Simulation summary

Within PET-OMat-S (machine-learned potential), ZrAuAl2 (Cmcm) is found to have a G_VRH of 51.64 GPa, a VRH Young's modulus of 135.3 GPa, a Poisson's ratio ν_H in the Hill approximation of 0.309, a polycrystalline P-wave velocity of 4.874 km/s, a v_t (polycrystal) of 2.560 km/s and an elastic Debye temperature θ_D of 325.1 K. Within MACE-MPA-0 (machine-learned potential), As2 Ba1 Ca1 (P-6m2) is found to have a G_VRH of 20.74 GPa, a VRH Young's modulus of 52.08 GPa, a c11 of 62.69 GPa, a c12 of 30.40 GPa, a c13 of 14.91 GPa and a c33 of 73.70 GPa. Within PET-OMat-S (machine-learned potential), Ca1 Ge2 Mn1 Ru1 (I-4m2) is found to have a G_VRH of 45.51 GPa, a VRH Young's modulus of 116.6 GPa, a c11 of 135.5 GPa, a c12 of 51.56 GPa, a c13 of 71.25 GPa and a c33 of 143.3 GPa. Ba3 Ra1 Te4 (Pm-3m) was studied in PET-MAD-S 1.6 (machine-learned potential), where its G_VRH equals 16.28 GPa, its VRH Young's modulus equals 40.90 GPa, its maximum phonon frequency at Γ (simulation cell) equals 99.13 cm⁻¹, its energy relative to the composition-weighted average of RaTe and BaTe in their Fm-3m forms equals -9.796 meV atom⁻¹, its Poisson's ratio ν_H in the Hill approximation equals 0.256 and its polycrystalline P-wave velocity equals 3.050 km/s. Within PET-OMAD-S (machine-learned potential), Sc5 Te3 (P6_3/mcm) is found to have a G_VRH of 26.56 GPa, a VRH Young's modulus of 71.16 GPa, a c11 of 115.8 GPa, a c12 of 67.85 GPa, a c13 of 41.45 GPa and a c33 of 133.3 GPa. Within EAM (force field), Pt1 Ta8 (I4/mmm) is found to have a G_VRH of 63.58 GPa, a VRH Young's modulus of 171.7 GPa, a c11 of 249.4 GPa, a c12 of 163.2 GPa, a c13 of 161.1 GPa and a c33 of 249.0 GPa. Within PET-OMat-S (machine-learned potential), Zn2CuAl2Te6 (P1) is found to have a G_VRH of 13.93 GPa, a VRH Young's modulus of 36.36 GPa, a maximum phonon frequency at Γ (simulation cell) of 302.4 cm⁻¹, an energy relative to the composition-weighted average of Zn3Al2Te6 and Cu3Al2Te6 in their R3 forms of 10.1 meV atom⁻¹, a Poisson's ratio ν_H in the Hill approximation of 0.306 and a polycrystalline P-wave velocity of 3.136 km/s. Within DFT-r2SCAN, In3 Ni2 Sn1 (Pn-3m) is found to have a G_VRH of 43.99 GPa, a VRH Young's modulus of 114.2 GPa, a Poisson's ratio ν_H in the Hill approximation of 0.298, a polycrystalline P-wave velocity of 4.310 km/s, a v_t (polycrystal) of 2.314 km/s and an elastic Debye temperature θ_D of 285.5 K. Within SevenNet-l3i5 (machine-learned potential), In1 Ni2 Zr2 (Cmmm) is found to have a G_VRH of 30.59 GPa, a VRH Young's modulus of 83.54 GPa, a Poisson's ratio ν_H in the Hill approximation of 0.366, a polycrystalline P-wave velocity of 4.332 km/s, a v_t (polycrystal) of 1.993 km/s and an elastic Debye temperature θ_D of 255.6 K. Ag1 Sc1 Se4 Ti1 (Imma) was studied in PET-OMAD-S (machine-learned potential), where its G_VRH equals 20.21 GPa, its VRH Young's modulus equals 55.06 GPa, its maximum phonon frequency at Γ (simulation cell) equals 288.5 cm⁻¹, its Poisson's ratio ν_H in the Hill approximation equals 0.362, its polycrystalline P-wave velocity equals 4.187 km/s and its v_t (polycrystal) equals 1.947 km/s. Within EAM (force field), Fe6Pt5Ni (Immm) is found to have a G_VRH of 49.12 GPa, a VRH Young's modulus of 135.9 GPa, a Poisson's ratio ν_H in the Hill approximation of 0.383, a polycrystalline P-wave velocity of 4.132 km/s, a v_t (polycrystal) of 1.799 km/s and an elastic Debye temperature θ_D of 260.8 K. Cu3 Fr3 Sb2 (R-3m) was studied in DFT-HSE06, where its G_VRH equals 4.87 GPa, its VRH Young's modulus equals 13.26 GPa, its c11 equals 24.26 GPa, its c12 equals 9.11 GPa, its c13 equals 12.02 GPa and its c33 equals 32.45 GPa. Al1 Ga1 Sb2 (Pmn2_1) was studied in PET-OMat-S (machine-learned potential), where its G_VRH equals 27.84 GPa, its VRH Young's modulus equals 69.38 GPa, its Poisson's ratio ν_H in the Hill approximation equals 0.246, its Vickers hardness predicted by an empirical model equals 4.204 GPa, its polycrystalline P-wave velocity equals 4.200 km/s and its v_t (polycrystal) equals 2.438 km/s. When Al0.5Ga0.5Sb (alloy, F-43m) is measured, the Knoop hardness is 335 kgf/mm² (polycrystal). La6 Rh1 Sn2 (P-62m) was studied in PET-OMat-S (machine-learned potential) (remark: doubtful: it relaxed to a cell whose proportions differ from the given one's by over 8%), where its G_VRH equals 13.38 GPa, its VRH Young's modulus equals 36.47 GPa, its c11 equals 65.01 GPa, its c12 equals 30.81 GPa, its c13 equals 40.11 GPa and its c33 equals 47.89 GPa. S3 Sc8 Se6 Te3 (P2/m) was studied in MACE-MPA-0+D3(BJ) (machine-learned potential), where its G_VRH equals 23.72 GPa, its VRH Young's modulus equals 57.15 GPa, its maximum phonon frequency at Γ (simulation cell) equals 318.1 cm⁻¹, its energy relative to the composition-weighted average of Sc4Se3Te3 and Sc4Se3S3 in their R-3m forms equals 23.83 meV atom⁻¹ and its Poisson's ratio ν_H in the Hill approximation equals 0.204. Ba3Ca3As4P2 (R32) was studied in MACE-MPA-0 (machine-learned potential), where its G_VRH equals 20.93 GPa, its VRH Young's modulus equals 52.93 GPa, its maximum phonon frequency at Γ (simulation cell) equals 204.7 cm⁻¹, its energy relative to the composition-weighted average of BaCaAs2 and BaCaP2 in their P-6m2 forms equals 13.13 meV atom⁻¹, its Poisson's ratio ν_H in the Hill approximation equals 0.264 and its polycrystalline P-wave velocity equals 4.023 km/s. Within SevenNet-0 (machine-learned potential), As1 Ba1 Bi1 Cu1 (P4/nmm) is found to have a G_VRH of 13.61 GPa, a VRH Young's modulus of 35.59 GPa, a c11 of 64.58 GPa, a c12 of 27.75 GPa, a c13 of 16.50 GPa and a c33 of 39.61 GPa. Within DFT-PBEsol, Zn2SnGeP4 (I-4) is found to have a G_VRH of 45.09 GPa, a VRH Young's modulus of 113.5 GPa, a c11 of 118.6 GPa, a c12 of 57.33 GPa, a c13 of 58.21 GPa and a c33 of 120.0 GPa. Within PET-MAD-S 1.6 (machine-learned potential), Br5 Cs2 In1 (P4/mmm) is found to have a G_VRH of 5.43 GPa, a VRH Young's modulus of 14.10 GPa, a c11 of 22.00 GPa, a c12 of 1.98 GPa, a c13 of 5.70 GPa and a c33 of 40.82 GPa. Within MEAM (force field), Pt5 Ti1 (Cmmm) is found to have a G_VRH of 75.24 GPa, a VRH Young's modulus of 206.2 GPa, a Poisson's ratio ν_H in the Hill approximation of 0.370, a polycrystalline P-wave velocity of 4.428 km/s, a v_t (polycrystal) of 2.011 km/s and an elastic Debye temperature θ_D of 272.4 K. Within MACE-MPA-0 (machine-learned potential), CsCl-type neptunium arsenide (Pm-3m) is found to have a G_VRH of 12.99 GPa, a VRH Young's modulus of 37.15 GPa, a c11 of 95.62 GPa, a c12 of 83.45 GPa, a c44 of 21.47 GPa and a Poisson's ratio ν_H in the Hill approximation of 0.429. Within MACE-MPA-0 (machine-learned potential), Ru2NiGeSi2 (P4/mmm) is found to have a G_VRH of 61.93 GPa, a VRH Young's modulus of 170.7 GPa, a c11 of 367.6 GPa, a c12 of 160.2 GPa, a c13 of 177.8 GPa and a c33 of 331.5 GPa. Within EAM (force field), Au2 Pd3 Pt1 (P4/mmm) is found to have a G_VRH of 44.28 GPa, a VRH Young's modulus of 123.5 GPa, a c11 of 284.6 GPa, a c12 of 141.9 GPa, a c13 of 173.5 GPa and a c33 of 217.3 GPa. Ba4 Cd3 O4 S4 Zn1 (Cm) was studied in SevenNet-0+D3(BJ) (machine-learned potential), where its G_VRH equals 18.93 GPa, its VRH Young's modulus equals 51.04 GPa, its maximum phonon frequency at Γ (simulation cell) equals 520.0 cm⁻¹, its energy relative to the composition-weighted average of BaCdOS and BaZnOS in their P63mc forms equals 0.493 meV atom⁻¹, its Poisson's ratio ν_H in the Hill approximation equals 0.348 and its polycrystalline P-wave velocity equals 4.010 km/s.